At the r²SCAN+rVV10 level, one Kr atom on free-standing monolayer h-BN with a six-atom hole (one ring) whose 6 rim atoms each carry one H (at the transition state for passing through) (remark: within the noise) shows an imaginary frequency along the reaction coordinate with the sheet fixed of 49 cm^-1.

According to r²SCAN+rVV10, one H2O molecule on free-standing graphene with a six-atom hole (one ring) whose 6 rim atoms are replaced by O (at the transition state for passing through) (remark: within the noise) has an imaginary frequency along the reaction coordinate with the sheet fixed of 76 cm^-1.